OH-terminated amorphous HfO₂ (6.7 OH nm⁻²), reaction O-H* + HfCp(NMe2)3 → O-Hf(C5H5)(NMe2)2* + HNMe2 (HfCp(NMe2)3 = (cyclopentadienyl)tris(dimethylamido)hafnium) at a full inhibitor layer of aniline (bound by aniline + OH* → C6H6N* + H2O; 4.2 per nm²), less one molecule per cell,, surface cell area 1.19 nm², p = 10 Pa by transition-state theory on rev-vdW-DF2//r2SCAN+rVV10 (remark: not checked against measurements; a surface atom is drawn up, over an unknown barrier; an unconfirmed saddle; one patch of a glass that a learned potential made; with estimated vibrations) → log10 of the net rate per site in s⁻¹, ignoring competing reactions (150 °C) -15.0, log10 of the net rate per site in s⁻¹, ignoring competing reactions (250 °C) -13.1, log10 of the net rate per site in s⁻¹, ignoring competing reactions (350 °C) -11.9
bare C54-TiSi2(001), reaction MoCl5 → MoCl4* + Cl* at a full inhibitor layer of butanethiol (bound by BuSH → C4H9S* + H*; 5.1 per nm²), less one molecule per cell,, 1.57 nm² cell, gas at 10 Pa by transition-state theory on r2SCAN+rVV10 (remark: not checked against measurements; no saddle was found; the product can fall back, so it assumes a further step that takes 1 s; the products lie above the transition state; the slab has a lower form; with estimated vibrations) → log10 of the net rate per site in s⁻¹, ignoring competing reactions (250 °C) -11.8, log10 of the net rate per site in s⁻¹, ignoring competing reactions (400 °C) -9.1, log10 of the net rate per site in s⁻¹, ignoring competing reactions (550 °C) -8.1
OH-terminated amorphous SiO₂ (4.1 OH nm⁻²), reaction O-H* + RuO4 → O-RuO3(OH)* at a full inhibitor layer of acetic acid (bound by AcOH + OH* → C2H3O2* + H2O; 3.4 per nm²), surface cell area 1.45 nm², p = 10 Pa by transition-state theory on HSE06-D3(BJ)//r2SCAN+rVV10 (remark: not checked against measurements; its electronic state is in doubt; one patch of a glass that a learned potential made; the product can fall back, so it assumes a further step that takes 1 s; the slab has a lower form; with estimated vibrations) → log10 of the net rate per site in s⁻¹, ignoring competing reactions (150 °C) -29.7, log10 of the net rate per site in s⁻¹, ignoring competing reactions (250 °C) -26.4, log10 of the net rate per site in s⁻¹, ignoring competing reactions (350 °C) -24.1
clean (110) surface of molybdenum, reaction SiH3(NiPr2) → SiH3* + NiPr2* (SiH3(NiPr2) = (diisopropylamino)silane), surface cell area 1.12 nm², p = 10 Pa by transition-state theory on optB88-vdW//r2SCAN+rVV10 (remark: r2SCAN+rVV10 missed its lab check on sticking probabilities; the product can fall back, so it assumes a further step that takes 1 s; with estimated vibrations) → log10 of the net rate per site in s⁻¹, ignoring competing reactions (150 °C) -0.8, log10 of the net rate per site in s⁻¹, ignoring competing reactions (250 °C) -0.6, log10 of the net rate per site in s⁻¹, ignoring competing reactions (350 °C) -0.6, log10 of the net rate per site in s⁻¹, ignoring competing reactions (450 °C) -0.5